Calculated properties

## Ca2Pt4ZnSn3 in P-4m2, neutral Pt interstitial, 30-atom cell, from the pure elements
DFT (r2SCAN) results
defect formation energy: 0.57 eV

## Si$_{13}$C in Imm2, neutral silicon vacancy defect (site 3 of 7), 28-atom supercell
DFT (PBEsol) results
remark: doubtful
net spin moment of the cell: 0.138 μB
largest spin moment on one atom: 0.042 μB

## Ba$_5$Nb$_4$O$_{15}$ in P$\bar{3}$m1, calcium-for-niobium substitution (3-fold site), 1 out of 4
B3PW91 results
computed widest gap near the Fermi level: 2.498 eV
computed gap between filled and empty levels: 2.498 eV
net spin moment of the cell: 3 μB
largest spin moment on one atom: 0.847 μB
measured: undoped Ba5Nb4O15 (layered perovskite, P-3m1): band gap = 3.85 eV

## Nb$_2$Pd in Fmmm, tungsten-for-niobium substitution, 1 out of 18
TM results
remark: doubtful: it includes the strain energy of another functional's geometry
substitution energy: 0.35 eV

## Al$_3$BP$_3$Sb in Amm2, selenium-for-antimony substitution, 1 out of 4
DFT (PBEsol) results
computed widest gap near the Fermi level: 0.496 eV
computed gap between filled and empty levels: 0.000 eV

## Ga$_3$AlAs$_4$ in Amm2
DFT (PBEsol) results
mean electron mass: 0.04 m_e

## ZnAl$_2$SnN$_4$ in Pm, neutral aluminum vacancy defect (site 2 of 2), 32-atom supercell
DFT (PBEsol) results
remark: doubtful: the moment doesn't fit the electron count, so bands are partly filled on this k-mesh
net spin moment of the cell: 2.434 μB
largest spin moment on one atom: 0.571 μB

## LaCu$_2$O$_4$ in I4$_1$/a, neutral oxygen vacancy defect, 28-atom supercell
DFT (r2SCAN) results
mean outward shift of the defect site's first shell of neighbours: 0.001 Å
largest shift of a host atom: 0.228 Å

## Ti$_2$Nb$_2$CN$_3$ in C2/m
DFT (PBEsol) results
lowest optical phonon at the zone centre (negative if imaginary): 140.0 cm⁻¹

## PbGe$_3$Te$_{12}$ in I4/mmm
PET-MAD-S 1.6 (machine-learned potential) results
shear modulus (Hill average): 16.49 GPa
Young's modulus (Hill average): 44.26 GPa
highest zone-centre vibration of the computed cell: 139.6 cm⁻¹
Poisson's ratio (Hill average): 0.342

## Rh$_6$PtGa in C2/m, neutral platinum on the gallium site, supercell size: 32 atoms, reference: pure elements
PET-OMAD-S (machine-learned potential) results
defect formation energy: 1.20 eV

## Hf$_6$CoIn$_2$ in P$\bar{6}$2m
BEEF-vdW results
density of states within about 0.4 eV of the Fermi level: 1.036 states/eV per atom

## NbVCrCo in I4/mmm
DFT (r2SCAN) results
remark: doubtful
energy of formation: -0.01 eV/atom

## Sn$_{11}$Si in C2
MACE-MPA-0 (machine-learned potential) results
energy of formation: 0.12 eV/atom

## TiCo$_2$Al in Imm2, (100)-oriented surface, thickness t = 6.2 Å
DFT (PBEsol) results
mean distance to the nearest neighbour: 2.376 Å
distance between the film's outermost nuclei: 4.898 Å
shortest distance between two atoms: 2.344 Å

## Heusler NbCo$_2$Al in Fm$\bar{3}$m, antimony-for-niobium substitution, 1 out of 8
DFT (r2SCAN) results
lattice constant a: 5.938 Å
mean distance from the doped site to its 8 nearest neighbours: 2.579 Å
change in volume per atom: 0.419 %